r2SCAN+rVV10, with faces that a learned potential relaxed and DFT didn't predicts that La4Ni2GaSi3BrF (R3m) has an E_form of a 5 nm particle from MLFF-relaxed slabs not re-relaxed in DFT of -1.207 eV atom⁻¹.